Formula; Symmetry; System; Functional; Remark; Result; experiment
CuNbF8; P-1; -; r²SCAN+rVV10; -; bulk modulus K 25 GPa; -
MoAs2Te2; P3m1; -; optB86b-vdW; -; "density 6.53 g/cm³; decomposition energy (negative if stable) 27 meV atom⁻¹"; -
trigonal mercury cadmium fluoride (HgCd2F6); P-3m1; -; r²SCAN+rVV10; -; magnetic moment per atom 0.00 μB per atom; -
hexagonal barium tungsten nitride (BaW3N6); P6_3/mcm; -; r²SCAN+rVV10; -; atomic volume 14.8 Å3/atom; -
triclinic La7YBi7IO32; P1; element: Bi; DFT (r2SCAN); -; average screening-induced shift of the bismuth 4f7/2 level 1.02 eV; -
orthorhombic Ba3HgSnSe2S2F4; C222_1; -; DFT (r2SCAN); -; "modulus of rigidity 16 GPa; Young's modulus (Y) 40 GPa"; -
tetragonal intermetallic CuAgAu2; P4/mmm; (1 0 2) facet; the study of adsorption in HSE06+D4 (starting from r²SCAN's structures); -; "O adsorption energy (HSE06+D4) 1.88 eV; HSE06-D4 adsorption energy of OH 0.43 eV; HSE06-D4 adsorption energy of O relative to that of OH 1.46 eV"; -
orthorhombic Mg3SeS2; Immm; -; r²SCAN+rVV10; -; computed E_g 2.96 eV; -
tetragonal nickel phosphide (Ni4P3); P4/mmm; -; DFT (r2SCAN); -; E_form -0.46 eV per atom; -
rhombohedral rubidium thallium iodide (Rb3Tl4I7); R3; -; DFT (r2SCAN); -; magnetic moment per atom 0.00 μB per atom; -
hexagonal MgPtAu3ScO6; P6_322; -; DFT (r2SCAN); -; E_form -1.52 eV per atom; -
orthorhombic GaAsO4 (gallium orthoarsenate); Pnma; -; r²SCAN+rVV10; -; magnetic moment per atom 0.00 μB per atom; -
monoclinic PdAlGe2Ir2Te3; P2_1/c; (1 0 0) facet, slab: large; the study of adsorption in HSE06 (starting from r²SCAN+rVV10's structures); -; HSE06 adsorption energy of CO -0.41 eV; -
orthorhombic calcium lanthanum palladium antimonide (CaLaPd2Sb); Imm2; (1 1 2) facet, sites: 2; RPA, on RPBE's structures; -; "ΔE_H* (RPA) -0.40 eV; adsorption energy of CO in the random phase approximation -0.59 eV; E_ads(H) − E_ads(CO) (RPA) 0.19 eV"; -
rhombohedral intermetallic YCu3Au2; R3m; (01-12) facet; DFT (r2SCAN); -; E_surf 1.40 J/m²; -
orthorhombic intermetallic MgV10Cu7; Amm2; -; DFT (r2SCAN); -; "modulus of rigidity 46 GPa; Young's modulus (Y) 126 GPa"; -
orthorhombic FeSi2 (iron disilicide); Cmce; -; DFT (r2SCAN); -; E_form -0.28 eV per atom; formation enthalpy -19.4 kcal/mol (β-lebeauite, 298 K)
monoclinic Cr2Te4O11; P2_1/c; -; DFT (r2SCAN); -; E_form -1.47 eV per atom; -
Cs2AgGe3Sb; P213; -; DFT (r2SCAN); -; magnetic moment per atom 0.00 μB per atom; -
KNi3SbO6; C2/m; -; r²SCAN+U; -; "density 5.45 g/cm³; decomposition energy (negative if stable) 42 meV atom⁻¹"; -
orthorhombic intermetallic Mn2FeRh4Sn; Pmmn; -; DFT (r2SCAN); -; "modulus of rigidity 91 GPa; Young's modulus (Y) 237 GPa"; -
triclinic Na2Sr10Zn12O22(O2); P1; (1 0 -1) facet; DFT (r2SCAN); -; E_surf 0.84 J/m²; -
NaInSn3Se2S6; P-3m1; -; r²SCAN+rVV10; -; atomic volume 24.5 Å3/atom; -
rhombohedral strontium oxide (Sr4O3); R-3m; -; rev-vdW-DF2; -; "interlayer sliding barrier 2.88 meV/Å^2; interlayer sliding barrier (at the harder gap if there are two) 2.88 meV/Å^2"; -
orthorhombic Ra3Ge2Si2Se; Pnma; neutral missing Se atom, selenium-rich environment; r²SCAN+rVV10; -; defect formation energy 4.74 eV; -
orthorhombic francium praseodymium fluoride (FrPrF4); Pnma; -; hybrid DFT (HSE06); 4f levels left out; computed E_g 8.23 eV; -
cubic In3GaGeTe4; Pa-3; -; r²SCAN+rVV10; -; atomic volume 31.6 Å3/atom; -
LiAlSi2As4; I-4; -; the study of doping limits (r²SCAN, against HSE06's band edges); -; "p-type pinning energy relative to the VBM 0.46 eV; depth of the n-type pinning level below the bottom of the conduction band 0.53 eV; lesser of the p-type doping limit above E_V and the n-type doping limit below E_C 0.46 eV"; -
tetragonal Ge (germanium); P4_32_12; -; G0W0 with spin-orbit coupling; -; computed E_g 0.91 eV; -
cubic RuTe2 (ruthenium ditelluride); Pa-3; -; r²SCAN+rVV10; -; bulk modulus K 126 GPa; -
triclinic nickel hafnium oxide (NiHf15O32); P1; (1 0 -1) facet, spin-restricted; DFT (r2SCAN); may be polar; E_surf 1.66 J/m²; -
RhTiVO6; P21; -; DFT (r2SCAN); -; computed E_g 0.69 eV; -